First-principles data

compound, symmetry, case, functional, result
Hf2ZrTiN4, No. 8, -3% (001) biaxial strain, DFT (LDA), longest distance from Hf to its first shell of neighbours 2.262 Å; strain normal to the (001) plane 2.252 %
HfTiFe2H2, Amm2, +1.6% biaxial strain in the (001) plane, DFT (PBE), longest distance from Hf to its first shell of neighbours 2.362 Å; strain normal to the (001) plane -1.676 %
HfTi3VN5, No. 8, +2% (100) biaxial strain, DFT (r2SCAN), longest distance from Hf to its first shell of neighbours 2.223 Å; strain normal to the (100) plane -1.290 %
ordered Hf0.5Ti0.5Si2, No. 38, -1% [100] uniaxial strain, DFT (PBEsol), longest distance from Hf to its first shell of neighbours 2.977 Å; mean transverse strain 0.295 %
HfTi2VO8, No. 8, -3% (001) biaxial strain, DFT (PBE), longest distance from Hf to its first shell of neighbours 2.501 Å; strain normal to the (001) plane 2.965 %
Hf3Ti5N8, Pmmm, +1.6% uniaxial strain along [100], DFT (PBE), longest distance from Hf to its first shell of neighbours 2.225 Å; mean transverse strain -0.251 %
HfTa3Si4, No. 51, under 6 GPa, DFT (LDA), longest distance from Hf to its first shell of neighbours 2.962 Å; change in volume -3.277 %
Sn3HfF10, No. 47, under 6 GPa, DFT (PBE), longest distance from Hf to its first shell of neighbours 2.173 Å; change in volume -6.567 %